Simulation summary

Formula; Symmetry; Case; Theory; Result
tantalum disulfide; -; sheet, -0.75% biaxial strain in its plane; GGA-PBE; min. optical phonon freq. at Γ (imag. as negative) 221.4 cm-1
Zn2Th; P6/mmm, no. 191; +3.6% shear strain between [1-100] and [11-20]; GGA-PBEsol; min. optical phonon freq. at Γ (imag. as negative) 110.7 cm-1
ordered In0.25Ga0.25Al0.5N; P-42m, no. 111; at 5 GPa; MACE-MPA-0+D3(BJ) (machine-learned potential); min. optical phonon freq. at Γ (imag. as negative) 147.2 cm-1
ordered Si0.5Ge0.5O2; Cmmm, no. 65; -; GGA-PBEsol; min. optical phonon freq. at Γ (imag. as negative) 171.3 cm-1
AgNaCl2; P4/mmm, no. 123; -; GGA-PBE; "min. optical phonon freq. at Γ (imag. as negative) 49.66 cm-1; average high-frequency dielectric constant 3.708; isotropically averaged refractive index n(λ → ∞) 1.926; birefringence Δn (ne − no) 0.006"
niobium iron antimonide; F-43m, no. 216; -; LDA; min. optical phonon freq. at Γ (imag. as negative) 216.4 cm-1
MgTe3; P-421m, no. 113; -3% biaxial strain in the (001) plane; PET-MAD-S 1.6 (machine-learned potential); min. optical phonon freq. at Γ (imag. as negative) 24.05 cm-1
LiNi3Cu3Sn; Amm2; -; SevenNet-0 (machine-learned potential); min. optical phonon freq. at Γ (imag. as negative) 73.66 cm-1
ordered TlSn0.5Ge0.5Cl3; Pm, no. 6; -; SevenNet-0 (machine-learned potential); min. optical phonon freq. at Γ (imag. as negative) 14.01 cm-1
CdZnTe2; P3m1; +1.5% uniaxial strain along [11-20], other dimensions held; PET-MAD-S 1.6 (machine-learned potential); min. optical phonon freq. at Γ (imag. as negative) 34.19 cm-1
Mg3Sn2O5; I4/mmm; -; GGA-PBE; min. optical phonon freq. at Γ (imag. as negative) -39.19 cm-1
ordered Ge0.375Si0.625; Cm, no. 8; -0.75% uniaxial strain along [100]; GGA-PBEsol; min. optical phonon freq. at Γ (imag. as negative) 74.80 cm-1